Computed values

r2SCAN+SOC run on Ge1 Si5 W3 [#107] finished: electronic DOS in a window of about ±0.2 eV centered on the Fermi energy = 0.080 states/eV per atom